Calculated properties

[HSE] WMo2Co2(110) surface (I4mm, tetragonal), thickness t = 8.8 Å (remark: doubtful: it includes the strain energy of another functional's geometry): γ_surf = 3.1 J/m^2
[r²SCAN] LiBaInCl6(11-20) surface (P312, trigonal), thickness t = 6.6 Å: γ_surf = 0.2 J/m^2
[GGA-PBEsol] Sc2Cu2In (P4/mbm), (101) surface, 12.3 Å film (remark: doubtful: the cells may differ in a second way, such as a distortion that only some of them made, so their differences needn't come from the stated change): γ_surf = 1.6 J/m^2
[GGA-PBEsol] Ta3Mo2Rh(010) surface (Cmmm, orthorhombic), thickness t = 13.4 Å: γ_surf = 3.4 J/m^2